crystal, space group, case, functional, remark, result
BiAsS3, Pnma, -, r2SCAN+rVV10, -, "c-axis hole effective mass 0.37 mₑ; hole mass along the b-axis 0.58 mₑ; a-axis hole mass mh,a 0.93 mₑ"
Ba3CrO6, "Cmc21, orthorhombic", -, r2SCAN shifted to the HSE06 gap, -, computed absorption onset relative to the band gap 0.22 eV; direct-transition absorption onset at α = 10 × 10⁴ cm⁻¹ 2.16 eV; absorption coefficient at 589 nm from direct transitions 1.9 per μm; ideal solar cell efficiency for a 0.5 μm thick absorber with direct absorption only 20.1 %
Au3Ga4SnSr2, "P-4m2, tetragonal", -, DFT (r2SCAN), -, computed Eg (with SOC) 0.00 eV
La2MnAgN, P4/mmm, -, DFT (r2SCAN), -, real part ε1 of the complex permittivity for 633 nm light 0.74; dielectric loss factor ε″ at 633 nm wavelength 14
Mn6Ga2C, P4/mmm, -, DFT (r2SCAN), -, C11 205 GPa; C12 51.5 GPa; C13 68.5 GPa; C33 129 GPa; C44 76.8 GPa; C66 76.6 GPa
AmLi5O6, "C2/m, monoclinic", -, r2SCAN shifted to the HSE06 gap, -, RI (long-wavelength limit) 2.19; high-frequency dielectric constant ε∞ 4.80; n at 589 nm 2.44; birefringence Δn at long wavelengths 0.069; Δn at 589 nm 0.171; direct-transition absorption onset at α = 1 × 10⁴ cm⁻¹ 2.13 eV
BaCoGe2Ir, "I-4m2, tetragonal", -, DFT (r2SCAN), -, barium electric field gradient (Vzz) -12.1 ×10²¹ V/m²; quadrupole asymmetry parameter for barium 0.02; abs(CQ) for Ba 68.9 MHz; highest NQR transition frequency for Ba 34.5 MHz; cobalt electric field gradient (Vzz) -3.23 ×10²¹ V/m²; quadrupole asymmetry parameter for cobalt 0.04
RbAg2AsSe4, I222, -, r2SCAN+rVV10, -, mean Rb Bader volume 26.1 Å3; mean Ag Bader volume 23.4 Å3; mean As Bader volume 17.5 Å3; mean Se Bader volume 32.1 Å3
CsAuI2, C2/m, -, r2SCAN+rVV10, -, splitting of the top two valence bands 0.10 eV
Al5Pd2Sr, "Immm, orthorhombic", -, DFT (r2SCAN), -, real part ε1 of the complex permittivity for 633 nm light -3.6; dielectric loss factor ε″ at 633 nm wavelength 17
Br4EuGe, "C2, monoclinic", -, r2SCAN+rVV10, -, hole mass along the b-axis 8.5 mₑ
Hf2TiZr8, "C2/m, monoclinic", -, DFT (r2SCAN), -, DOS at the Fermi level 1.04 per eV per atom
AuIn2Sc, "I4/mmm, tetragonal", -, DFT (r2SCAN), "metallic, and in good metals electrons carry most of the heat", ratio of bulk modulus to shear modulus 2.57; longitudinal wave speed cL 3.65 km/s; transverse elastic wave velocity vt 1.85 km/s; average acoustic velocity 2.07 km/s; Debye temperature 223 K; theoretical minimum κL 0.54 W/mK
Ag2Br8NpPb, "P-1, triclinic", recoil-free γ-ray resonance absorption by neptunium-237, DFT (r2SCAN), -, Np isomer shift δ (vs. NpAl2) -1 mm/s
EuCuAs, P63/mmc, -, DFT (r2SCAN), -, rigidity modulus 48.0 GPa; Young's modulus E 117 GPa; Poisson's ratio σ 0.22; calculated density 7.64 g/cm^3; bulk modulus of elasticity 67.5 GPa; universal elastic anisotropy index 0.29
Cs2TlNiOF5, I4mm, -, r2SCAN+U, -, abs(CQ) for O 13.1 MHz; highest NQR transition frequency for O 3.92 MHz
RhPt3, P4/mmm, -, r2SCAN+SOC, -, magnetocrystalline anisotropy coefficient 5.30 MJ/m³; MAE 2.0 meV per magnetic atom; magnetic anisotropy field HK 32 T; magnetic hardness parameter 6.13; theoretical maximum energy product 35 kJ/m³; spin-only saturation magnetization μ₀M_s 0.42 T
CaF7Nb, "P21/m, monoclinic", -, DFT (r2SCAN), -, hole mass along the b-axis 2.2 mₑ; hole effective mass at 12° from the a axis 10 mₑ; m* of holes at 12° from the normal to (001) 16 mₑ
HO2Tl3, "C2/m, monoclinic", -, r2SCAN+rVV10 shifted to the HSE06 gap, -, b-axis refractive index at 589 nm 2.73; index of refraction for c-polarized light (589 nm) 2.87; index of refraction for 589 nm light polarized perpendicular to the bc-plane 3.23
NiPd8Cu2, C2/m, -, DFT (r2SCAN), -, ΔEf -0.03 eV atom⁻¹
In4Mg3Pd4, "Immm, orthorhombic", -, DFT (r2SCAN), -, indium electric field gradient (Vzz) -12.5 ×10²¹ V/m²; quadrupole asymmetry parameter for indium 0.47; abs(CQ) for In 234 MHz; highest NQR transition frequency for In 38.2 MHz
AgLi3Se2, "Ibam, orthorhombic", -, DFT (r2SCAN), -, ΔE_hull 18 meV per atom; atomisation energy per atom 3.20 eV atom⁻¹; calculated density 4.02 g/cm^3
BrF2InPb, "P21/m, monoclinic", -, r2SCAN+rVV10 shifted to the HSE06 gap, -, direct-transition absorption onset at α = 1 × 10⁴ cm⁻¹ 3.37 eV; computed absorption onset relative to the band gap 0.16 eV; direct-transition absorption onset at α = 10 × 10⁴ cm⁻¹ 3.60 eV; absorption coefficient at 589 nm from direct transitions 0.00 per μm; ideal solar cell efficiency for a 0.5 μm thick absorber with direct absorption only 1.8 %
NiPd3Sb2, "Ibam, orthorhombic", -, DFT (r2SCAN), -, computed Eg (with SOC) 0.00 eV